Calculated properties

* (100) surface of Si0.5Ge0.5 whose dimers each carry OH on silicon and H on germanium, on alternate sides of the row, etch step (*Ge)2(*GeH)Si(OH) + HF(g) + HF(g) → (*Ge)2SiF(OH) + *GeH2 + HF(g) (HF breaking the Si-Ge dimer bond, with a second HF as the proton's relay), at the Si that starts bonded to O at 1.66, Ge at 2.39, Ge at 2.39 and Ge at 2.46 Å, whose 2.46 Å bond breaks, 1.22 nm² cell: RPBE//r2SCAN+rVV10 (remark: not checked against measurements; one random arrangement of the alloy) co-adsorption energy of both molecules before reaction (negative if bound) -0.65 eV, reaction energy (from the separated reactants to the separated products) -0.76 eV, reaction energy (from the separated reactants to the separated products, at the best site found) -0.85 eV, reaction energy (from the separated reactants to the adsorbed products, before desorption) -0.96 eV, desorption energy of the gaseous product 0.20 eV
* bond cleavage in SiCl3N(CH3)2* to yield N(CH3)2* and SiCl3* on the Si-terminated HfSi(210) slab (bulk cell with b < c < a): harmonic transition-state theory on optB88-vdW//rev-vdW-DF2 (remark: the same calculation in rev-vdW-DF2 missed its lab check on barriers; only an estimate, as no saddle converged; further bonds break past the saddle) log10 of the forward rate constant in s⁻¹ (200 °C) 12.2, log10 of the forward rate constant in s⁻¹ (300 °C) 12.2, log10 of the forward rate constant in s⁻¹ (400 °C) 12.3, log10 of the backward rate constant in s⁻¹ (300 °C, per site at unit coverages) -1.0, log10 of the reaction probability per collision from the gas (300 °C) 0.0
* gaseous MoO2Cl(NEt2), name: chloro(diethylamido)dioxomolybdenum: G0W0@ωB97X-D3(BJ)//ωB97X-D3(BJ) (remark: not checked against measurements) binding energy of occupied level 1 (counted from the highest, with levels of like energy grouped) 9.7 eV, binding energy of occupied level 2 (counted from the highest, with levels of like energy grouped) 11.2 eV, binding energy of occupied level 3 (counted from the highest, with levels of like energy grouped) 11.5 eV, binding energy of occupied level 4 (counted from the highest, with levels of like energy grouped) 11.8 eV, binding energy of occupied level 5 (counted from the highest, with levels of like energy grouped) 12.6 eV, binding energy of occupied level 6 (counted from the highest, with levels of like energy grouped) 13.1 eV
* reaction SiH3CH3* → SiH2CH3* + H* on Si-terminated CoSi2(111) precovered with 2.7 Me-amd per nm², 1.49 nm² cell, Me-amd: N,N'-dimethylacetamidinate: r2SCAN+rVV10//rev-vdW-DF2 (remark: not checked against measurements; the layer rearranges into a lower form than its reference; an adsorbed state may be short-lived; the layer has a lower arrangement that the search missed) reaction energy (each species adsorbed separately) -0.92 eV
* AlN(10-10) terminated by Al–NH2 and N–H groups (one per surface Al and N, respectively), reaction N-AlMeCl* + H → N-AlCl* + CH4 (ligand's removal by a hydrogen atom; following N-H* + AlMe2Cl → N-AlMeCl* + CH4; the grafted Al is bonded to one N and one NH2 of the surface), 0.93 nm² cell: r2SCAN+rVV10 (remark: charges from the smooth valence density) Bader charge of the reacting Al atom at the transition state 2.23 e, Bader charge of the reacting C atom at the transition state -0.54 e, Bader charge of the reacting H atom at the transition state -0.12 e
* GaP, Ga-on-P antisite defect, charge +1, spin 3/2, about Td symmetry, nucleus: P with 4 Ga at 2.34 to 2.37 Å, 3.88 Å from the atom with the most spin, mean of 12 alike: DFT-HSE06 (remark: the ground state is unsure; the isotropic part lacks core polarization) principal ³¹P hyperfine value (smallest in size) 9.39 MHz, principal ³¹P hyperfine value (middle in size) 9.43 MHz, principal ³¹P hyperfine value (largest in size) 30.6 MHz
* bixbyite In2O3 in Ia-3, In-site Er, C2-symmetric In site, charge +2, no free-carrier scattering: r2SCAN + T-matrix and Boltzmann transport (remark: this method missed its lab check on dopants that give free carriers; the defect's scattering is probably a little low) lattice thermal conductivity at 300 K (1e17 defects/cm³) 13.4 W/(m K), lattice thermal conductivity at 300 K (1e18 defects/cm³) 13.4 W/(m K), lattice thermal conductivity at 300 K (1e19 defects/cm³) 13.0 W/(m K), lattice thermal conductivity at 300 K (1e20 defects/cm³) 10.8 W/(m K), lattice thermal conductivity at 300 K (1e21 defects/cm³) 6.10 W/(m K)
* CHCHCHCHCHCH adsorbed on the Pt(111) surface: rev-vdW-DF2 (remark: this method missed its lab check) formation energy (against CH4(g) and H2(g)) 5.30 eV
* the reaction CH2C* → CHC* + H* on Al/Ru-terminated RuAl(110): optB88-vdW//rev-vdW-DF2 (remark: not checked against measurements) reaction energy (each species adsorbed separately) -0.06 eV
* pristine Rh(111) slab, band of the umbrella of CH3 bonded to In (2 modes per cell) at the reacting site after the step InMe3 → InMe2* + Me*, 1.0 nm² cell: r2SCAN+rVV10 (remark: such values missed their lab check in r2SCAN+rVV10; the product may have lower forms) harmonic wavenumber (intensity-weighted mean) 1120 cm-1, harmonic wavenumber with D in place of H 861 cm-1
* amorphous oxide of In and Ga in the atomic ratio 1:2, O atom (bonded to 3 Ga at 1.87 to 2.05 Å), defect-free, quenched sample 5: DFT-r2SCAN (remark: such values missed their lab check; a learned potential made the glass) quadrupole coupling C_Q of ¹⁷O 4.70 MHz, field-gradient asymmetry η 0.08
* Ge, H in an interstitial position, at the measured lattice, charge 0, spin 1/2, about D3d symmetry, nucleus: Ge with 4 Ge at 2.43 to 2.45 Å, 3.71 Å from the atom with the most spin, mean of 6 alike: DFT-HSE06 (remark: this charge is never the stable one; probably depends on the cell's size; the isotropic part lacks core polarization) isotropic ⁷³Ge hyperfine coupling a -12.9 MHz, axial ⁷³Ge hyperfine coupling b (A∥ = a + 2b) 0.28 MHz